Simulation summary

GGA-PBEsol run on AuBr4IK2 in #12 (remark: doubtful) finished: electron effective mass m* = 0.10 m_e
HSE12s run on Al11As4MgN8 in #8, short dopant–dopant distance (remark: doubtful: it includes the strain energy of another functional's geometry) finished: pairwise interaction energy ΔE_int (positive = repulsive) = 1.063 eV
vdW-DF3-opt2 run on GaNbO4 in #109 finished: theoretical E_gap = 1.90 eV
r²SCAN run on DyGeTi, thin film exposing the (001) face, ≈8 Å thick, Dy → Sc substitution at the outermost Dy sites finished: N(E) within ~0.2 eV of EF = 0.550 states/eV per atom, spin polarization P close to the Fermi level = -15.66 %, largest local magnetic moment (spin contribution) = 0.634 μB
r²SCAN-L run on (100) BaGa2IrPt surface in #129, 8.7 Å thin film finished: N(E) within ~0.2 eV of EF = 0.436 states/eV per atom
HSE run on KBa4Bi3O in I4/mcm, neutral Ba vacancy (site 2 of 2), 36-atom cell (remark: doubtful: a hybrid seldom loses a moment, so this one has probably kept a false state from its start) finished: theoretical largest Eg near the Fermi energy = 0.703 eV, total spin magnetic moment of the cell = 0.000 μB, largest local magnetic moment (spin contribution) = 0.173 μB
r²SCAN run on (11-20) Hf3N4 surface in #166, 8.5 Å thin film finished: electron affinity (EA) = 2.27 eV
GGA-PBEsol run on AuIn4Ti5 in #123 finished: N(E) within ~0.2 eV of EF = 0.857 states/eV per atom, G_VRH = 59.80 GPa, Hill-averaged Young's modulus = 153.3 GPa, elastic stiffness coefficient c11 = 182.3 GPa, elastic stiffness coefficient c12 = 73.29 GPa, elastic stiffness coefficient c13 = 93.44 GPa
TM run on La5Sn3O in P63/mcm, C substituting for O, 1 in 4 finished: N(E) within ~0.4 eV of EF = 0.648 states/eV per atom
vdW-DF-C09 run on BiIn2P in #122, point defect Sb_Bi, 1 out of 8 (remark: doubtful: it includes the strain energy of another functional's geometry) finished: substitution energy E_sub = -0.28 eV
r²SCAN run on (110) AuHfIn surface in #139, 7.2 Å thin film finished: N(E) within ~0.2 eV of EF = 0.488 states/eV per atom
OFR2 run on SiTa2 in #62, neutral point defect Si_Ta (9-fold site), 24-atom simulation cell finished: N(E) within ~0.4 eV of EF = 0.370 states/eV per atom